DFT results

Formula & Space group & System & Theory & Remark & Total spin magnetic moment of the cell [Bohr magnetons] & Maximum atom-resolved spin moment [Bohr magnetons] \\
\hline
tetragonal SiS2 & I-42d & Nb substituting for Si, 1 in 8 & optB88-vdW & - & 1 & 0.719 \\
ScInTe3 & Cc & Mn substituting for Sc, 1 in 6 & DFT (PBEsol) & doubtful: the moment doesn't fit the electron count, so bands are partly filled on this k-mesh & 4.147 & 4.375 \\
Sr2MnGe2O7 & P-421m, no. 113 & Ge_Sr^0, 48-atom supercell & DFT (PBEsol) & - & 20 & 4.033 \\
FeGa3 (iron trigallide) & P42/mnm, no. 136 & Mg_Ga (3-fold site), 1 in every 24 substituted & r²SCAN+rVV10 & doubtful & 1 & 1.021 \\
Zr7CrN8 & R-3m, no. 166 & Va_Zr^0 (site 1 of 4), 48-atom supercell & hybrid DFT (HSE06) & - & 7.378 & 2.541 \\
orthorhombic BaSi2 & Pnma & Ti substituting for Si (site 2 of 3), 1 in 16 & AM05 & - & 2.001 & 1.018 \\
rhombohedral BiAlO3 & R3c, no. 161 & Cu_Bi, 1 in every 8 substituted & vdW-DF-cx & - & 2 & 0.744 \\
CaHfSiO5 & C2/c & B substituting for Si, 1 in 4 & DFT (r2SCAN) & - & 1 & 0.515 \\
Cu3FeSe4 & P-43m, no. 215 & Ga_Fe, 1 in every 4 substituted & hybrid DFT (HSE06) & - & 7 & 3.388 \\
CsKAs2P & Fmmm & Ge substituting for As, 1 in 12 & DFT-LDA & doubtful & 0.491 & 0.119 \\
VO2 (vanadium dioxide) & Imma, no. 74 & - & DFT (r2SCAN) & - & 8 & 0.959 \\
ilmenite-type LiNbO3 & R-3 & Fe substituting for Li, 1 in 8 & DFT (PBEsol) & - & 3 & 3.140 \\